DFT results

Crystal & Method & Grain boundary energy [J/m²] & Excess volume per unit grain boundary area [Å] \\
\hline
second structural variant of the Σ5 (100) twist boundary in molybdenum & r2SCAN meta-GGA & 2.576 & 0.325 \\